{"formula": "OH-terminated α-cristobalite SiO2(101) bearing 4.9 single Si–OH groups per square nanometer", "case": "Cl atom (in CH3Cl3Mo; bonded to Mo; one of 3 alike) of the adsorbed product of the step O-MoCl4* + AlMe3 → O-MoMeCl3* + AlMe2Cl (earlier: MoCl5 binds at O-H and loses Cl as HCl), coverage 0.61 × 10¹⁴ cm⁻²", "xc": "PBEsol ΔSCF on r²SCAN+rVV10 geometries", "remark": "its lab check passed, but had no case like this; the product may have lower forms", "core-level Cl 2p3/2 binding energy (from the vacuum level of the adsorbate-free surface, calibrated to one measured line) [eV]": 204.77}